Simulation summary

formula & space group & case & theory & mean electron mass [electron masses] \\
\hline
Cs$_3$ZnCl$_5$ & I4/mcm, #140 & under uniaxial strain of -1.5% in the [110] direction & PBE & 0.43 \\